Sb₃GaS₄Te₂ in Cm, no. 8, cell parameters taken from In₃GaS₄Te₂
functional: rMS-RPBEl
D(E) averaged from about 0.2 eV below to about 0.2 eV above EF: 0.137 states/eV per atom

CuTa₂Sb₃ in P-4m2, no. 115
functional: DFT-HSE06
D(E) averaged from about 0.2 eV below to about 0.2 eV above EF: 0.459 states/eV per atom
GH: 82.66 GPa
Young's modulus E in the Hill approximation: 207.1 GPa
C11: 201.1 GPa
C12: 108.0 GPa
C13: 93.68 GPa

Zr₂RuGe₂ in P4/mbm, no. 127
functional: LDA (VWN)
D(E) averaged from about 0.2 eV below to about 0.2 eV above EF: 0.343 states/eV per atom

NpP₂ in P4/nmm, no. 129
functional: DFT (LDA)
D(E) averaged from about 0.2 eV below to about 0.2 eV above EF: 1.946 states/eV per atom
spin polarization ratio near the Fermi energy: 79.08 %
maximum site-projected spin moment: 2.280 μ_B